Computed values

Compound  Case  Functional  Remark  Change in adsorption energy from the clean surface (positive if weaker) [eV]
OOH coadsorbed with EtCp on Ru(0001) (EtCp preadsorbed at 1.9 nm⁻²)  A = 1.59 nm²  RPBE//rev-vdW-DF2  the same calculation in rev-vdW-DF2 missed its lab check on clean surfaces; an adsorbed state may be short-lived; a bond is so stretched that an adsorbate may be little more than its pieces; includes a transfer of charge that depends on the cell, and is probably overstated; the clean surface's cell may differ in width  0.33